{"formula": "Pt2AlGa", "sg": "P4/mmm", "xc": "DFT (LDA)", "DOS within ~0.4 eV of E_F [states/eV per atom]": 0.426}